Computed values

HSE06 run on (100) NTiV2 surface (P4/nmm), 6.0 Å thick finished: work function φ = 3.37 eV
MGGAC run on HfGe3O8 (C2/m), In substituting for Ge (site 2 of 2), 1 in 9 finished: theoretical maximum gap around the Fermi energy = 3.264 eV, theoretical HOMO-LUMO gap = 0.000 eV
r2SCAN run on Ba2IrO4 (I4/mmm) finished: electronic density of states near the Fermi level (within about 0.4 eV) = 0.451 states/eV per atom
r2SCAN run on ordered SrCuInSe1.5S1.5 (Cm) finished: density ρ = 5.351 g/cc, average distance from each atom to its closest neighbor = 2.534 Å, lattice parameter a = 12.97 Å, unit cell dimension b = 3.960 Å, lattice constant c = 10.46 Å, conventional unit-cell parameter β = 91.48 degrees